| compound | system | theory | electron affinity [eV] |
|---|---|---|---|
| InAl2N3 | (11-20) film, about 10 Å thick (on the ordered crystal's own axes), with Y for the outermost In | DFT-PBEsol | 2.63 |